Calculated properties

cubic Cl6Cs2Re (space group No. 225) by r²SCAN+rVV10 => Cl quadrupolar coupling magnitude 28.7 MHz, frequency of the uppermost Cl NQR line 14.4 MHz
La2NiPtO6 (space group P21/c) by r²SCAN+U => 46 component of the elastic stiffness tensor in Voigt notation 5.7 GPa
tetragonal AlRu2Sn (space group No. 123), Sn-119 Moessbauer spectrometry by r2SCAN => tin isomer shift referenced to SnO2 or CaSnO3 1.10 mm/s, ΔEQ(Sn) -0.26 mm/s, electric field gradient Vzz at Sn 3.09 ×10²¹ V/m², EFG asymmetry (Sn) 0.00
orthorhombic Hf3Mn2Ru (space group No. 65) by r2SCAN => volume per atom 17 Å3/atom
tetragonal AgIn3P2Te2 (space group No. 115) by r²SCAN+rVV10 => valence-band hole effective mass within the ab plane 0.41 m_e, mh* along c 1.8 m_e
Ni8B2As (space group C2/m) by r2SCAN => electric field gradient Vzz at B -0.18 ×10²¹ V/m², EFG asymmetry (B) 0.68, B quadrupolar coupling magnitude 0.173 MHz, frequency of the uppermost B NQR line 0.093 MHz, electric field gradient Vzz at As 7.43 ×10²¹ V/m², EFG asymmetry (As) 0.37
monoclinic NH4Gd(C2O4)2·H2O (space group No. 13) by r²SCAN+rVV10 => VBM offset between the two spin channels 0.02 eV, onset of opposite-spin states above the bottom of the conduction band 0.02 eV
monoclinic Al2Cu2Se3Te (space group No. 5) by r2SCAN => me* (DOS) 0.17 m_e, effective density of states in the conduction band at 300 K 1.8e+18 cm⁻³, energy difference between the first and second conduction bands 0.73 eV, mh* 0.78 m_e, valence-band density-of-states effective mass 0.89 m_e, effective density of states at the valence band edge at 300 K 2.1e+19 cm⁻³
trigonal Cu2Rh (space group No. 164) by r2SCAN => d(log moment)/d(log volume) 1.48, modulus of hydrostatic compression 196 GPa
monoclinic As2CsO8Ta (space group No. 12) by r2SCAN => E(VB) − E(VB−1) 0.01 eV
triclinic C10H9ClO3 (space group No. 2) by r²SCAN+rVV10 => 45 component of the elastic stiffness tensor in Voigt notation -1.1 GPa, 46 component of the elastic stiffness tensor in Voigt notation -0.5 GPa, 56 component of the elastic stiffness tensor in Voigt notation -2.5 GPa
Lu3NiGa5 (space group P-62m) by r2SCAN => σ_abs/V for a small spherical nanoparticle in water at λ = 400–700 nm 12 μm²/μm³, σ_abs/V for a small spherical nanoparticle in water at λ = 700–1350 nm 3.8 μm²/μm³